G0W0 from r2SCAN (with r2SCAN's spin-orbit coupling added) run on Cd3I6Sb2 (P-3m1) finished: computed Eg^dir (G0W0+SOC) = 1.75 eV, computed energy difference between the lowest direct and fundamental quasiparticle gaps (G₀W₀ including spin–orbit coupling) = 0.10 eV